FePdP (P4/nmm) / r²SCAN (remark: doubtful: two programs disagree under PBEsol) / spin polarization near E_F: -73.43 %
Hf₃VRh₄ (I4/mmm) / GGA-PBEsol / spin polarization near E_F: 36.52 % / Hill shear modulus: 58.54 GPa / modulus of elasticity (Hill average): 159.7 GPa / elastic stiffness coefficient c11: 267.5 GPa / elastic stiffness coefficient c12: 128.1 GPa / elastic stiffness coefficient c13: 178.5 GPa